Computed values

iridium interstitial in amorphous Ga$_2$O$_3$, charge q = +1, E$_F$ − E$_{VBM}$ = E$_g$/2, mean of the per-cell minimum-energy sites; r2SCAN+rVV10 on r2SCAN geometries (remark: not checked against measurements; a learned potential made the glass); solution energy (against bulk Ir): 1.50 eV; solution energy (against a free Ir atom): -6.07 eV
zinc-blende AlP (space group F-43m), interstitial B, charge +1; HSE06 (remark: from a small supercell, whose images affect the defect strongly); distance from B to P (the nearest P): 1.73 Å; stretching force constant between B and P (the nearest P): 30.4 eV/Å²; distance from B to Al (the nearest Al): 2.04 Å; stretching force constant between B and Al (the nearest Al): 13.5 eV/Å²; distance from B to Al (the 2nd to 4th nearest Al): 2.93 Å; stretching force constant between B and Al (the 2nd to 4th nearest Al): 0.5 eV/Å²
the aqueous cleavage of the Al-Sb bond of Al(OH)2(H2O)-SbH2 (a cluster model of AlSb) by water, 3 further explicit waters, in pure water, hydrolysis; LC-ωPBE-D3(BJ)/SMD//B3LYP-D4 (remark: this method missed its lab check; includes the metal's uptake of water; the metal may hold too few waters); Gibbs energy of the intermediate relative to the separated reactants (with the bond broken and no new group other than water on the metal, 25 °C): 5.2 kJ/mol; Gibbs energy of the second transition state relative to the separated reactants (H transfer, 25 °C): 8.3 kJ/mol
amorphous In-Ga-Zn oxide (In:Ga:Zn = 3:1:1), Zn atom (bonded to 5 O; to 3 O without the defect; 2.44 Å from the defect) at interstitial H (charge -1; as a hydroxyl; nearest metals Zn at 2.4 Å, Zn at 2.7 Å, In at 2.7 Å, In at 2.9 Å and In at 2.9 Å); r2SCAN (remark: not checked against measurements; a learned potential made the glass; metals trap two of the electrons, and in HSE06 such forms are almost never as stable as charge +1; includes a lasting rearrangement of the glass; without the cell's charged background, about 0.2 eV higher per unit of positive charge; with the core hole its sign may differ); initial-state Zn 1s binding-energy shift (relative to its element's mean in the defect-free film): 0.57 eV; initial-state Zn 1s binding-energy shift (relative to the same atom without the defect): -0.39 eV